Calculated properties

SrPbBrCl3 (Pmm2) by AM05 (remark: doubtful: the cell and its end members may not have kept one structure) => energy of mixing from SrPbCl4 and SrPbBr4 in the P4/mmm structure 8.307 meV/atom
Mg4ZnTe5 (#160) by SevenNet-l3i5 (machine-learned potential) => energy of formation -0.79 eV/atom